DFT results

GGA-PBEsol gives brittle cleavage along a (0001) sheet of Zn solutes occupying Co lattice sites in cobalt [#194] (4.78 Zn atoms/nm² (1 per 4 primitive surface cells), charge-neutral supercell, cleaved between atomic layers 1.98 Å apart) a normal traction T_n at rigid opening δ = 2.2 Å of 5.66 GPa.
r²SCAN predicts that cleavage fracture on (100) planes in tantalum nitride [#225] (tantalum and nitrogen in the top layer of each fracture surface, split between planes spaced 2.20 Å apart) (remark: in r2SCAN the structure is unstable, or nearly so, even before it's strained; r2SCAN probably overstates the clean faces' magnetism) has a normal traction T_n at rigid opening δ = 0.15 Å of 28.4 GPa, a normal traction T_n at rigid opening δ = 0.3 Å of 36.8 GPa, a normal traction T_n at rigid opening δ = 0.45 Å of 34.2 GPa, a normal traction T_n at rigid opening δ = 0.6 Å of 26.8 GPa, a normal traction T_n at rigid opening δ = 0.8 Å of 15.4 GPa and a normal traction T_n at rigid opening δ = 1.05 Å of 7.59 GPa.
r²SCAN predicts that cleavage fracture on (001) planes in titanium trialuminide [#139] (D022 structure, cut between atomic planes 2.14 Å apart, with Al outermost on one side and Ti and Al on the other) (remark: r2SCAN probably overstates the clean faces' magnetism) has a normal traction T_n at rigid opening δ = 1.05 Å of 21.3 GPa, a normal traction T_n at rigid opening δ = 1.4 Å of 16.4 GPa, a normal traction T_n at rigid opening δ = 1.9 Å of 9.10 GPa, a normal traction T_n at rigid opening δ = 2.6 Å of 3.09 GPa and a normal traction T_n at rigid opening δ = 3.6 Å of 0.68 GPa.
r²SCAN gives cleavage fracture on (100) planes in ruthenium [#225] (fracture between adjacent planes of atoms initially 1.89 Å apart) (remark: r2SCAN probably overstates the clean faces' magnetism) a normal traction T_n at rigid opening δ = 0.15 Å of 21.6 GPa, a normal traction T_n at rigid opening δ = 0.3 Å of 35.1 GPa, a normal traction T_n at rigid opening δ = 0.45 Å of 41.8 GPa, a normal traction T_n at rigid opening δ = 0.6 Å of 43.5 GPa, a normal traction T_n at rigid opening δ = 0.8 Å of 41.6 GPa and a normal traction T_n at rigid opening δ = 1.05 Å of 36.2 GPa.
r²SCAN gives cleavage fracture on (100) planes in carbon [#227] (fracture between adjacent planes of atoms initially 0.89 Å apart) a normal traction T_n at rigid opening δ = 0.15 Å of 108.6 GPa, a normal traction T_n at rigid opening δ = 0.3 Å of 177.8 GPa, a normal traction T_n at rigid opening δ = 0.45 Å of 213.3 GPa, a normal traction T_n at rigid opening δ = 0.56 Å of 222.6 GPa, a normal traction T_n at rigid opening δ = 0.6 Å of 222.7 GPa and a normal traction T_n at rigid opening δ = 0.8 Å of 137.2 GPa.
r²SCAN gives cleavage on the (111) plane of SiC [F-43m] (cut between atomic planes 1.89 Å apart, with Si outermost on one side and C on the other) a normal traction T_n at rigid opening δ = 1.05 Å of 45.0 GPa, a normal traction T_n at rigid opening δ = 1.4 Å of 24.1 GPa, a normal traction T_n at rigid opening δ = 1.9 Å of 8.65 GPa, a normal traction T_n at rigid opening δ = 2.6 Å of 2.53 GPa and a normal traction T_n at rigid opening δ = 3.6 Å of 0.50 GPa.
r²SCAN predicts that brittle cleavage along a (111) sheet of Hf solutes occupying Al lattice sites in aluminum [#225] (3.63 Hf atoms/nm² (1 per 4 primitive surface cells), charge-neutral supercell, cleaved between atomic layers 2.30 Å apart) has a normal traction T_n at rigid opening δ = 0.25 Å of 11.4 GPa, a normal traction T_n at rigid opening δ = 0.45 Å of 14.5 GPa, a normal traction T_n at rigid opening δ = 0.52 Å of 14.6 GPa, a normal traction T_n at rigid opening δ = 0.65 Å of 14.2 GPa, a normal traction T_n at rigid opening δ = 0.9 Å of 11.9 GPa and a normal traction T_n at rigid opening δ = 1.4 Å of 7.38 GPa.
r²SCAN gives cleavage fracture on (311) planes in titanium carbide [#225] (cleaved between atomic layers 0.65 Å apart, one surface C-terminated and the other Ti-terminated) (remark: r2SCAN probably overstates the clean faces' magnetism) a normal traction T_n at rigid opening δ = 1.4 Å of 34.1 GPa, a normal traction T_n at rigid opening δ = 1.9 Å of 19.3 GPa, a normal traction T_n at rigid opening δ = 2.6 Å of 8.48 GPa and a normal traction T_n at rigid opening δ = 3.6 Å of 2.30 GPa.